First-principles data

| Crystal | Symmetry | Functional | Formation energy per atom [eV per atom] |
|---|---|---|---|
| Ba2GaTiS5 | Cmc21 | r²SCAN+rVV10 | -1.81 |
| eta-carbide-type Ti4Ir2O | - | DFT-r2SCAN | -1.43 |
| BaRh4Sb12 | Im-3 | r²SCAN+rVV10 | -0.54 |
| HfTa2Si2 | P4/mbm | DFT-r2SCAN | -0.70 |
| Ga3Bi | Pm-3m | DFT-r2SCAN | 0.24 |
| C10H9NO2Se | P-1 | r²SCAN+rVV10 | -0.17 |
| RbTlTeSe4 | Cm | r²SCAN+rVV10 | -0.49 |
| η-carbide-type Ti4Cu2O | - | DFT-r2SCAN | -0.97 |
| SrYGa3 | Cmcm | DFT-r2SCAN | -0.62 |
| NiIr2Zn3 | Cmmm | DFT-r2SCAN | -0.22 |
| Y2MgCu3Ga4 | P-4m2 | DFT-r2SCAN | -0.46 |
| Sr5CaO6 | C2/m | DFT-r2SCAN | -3.00 |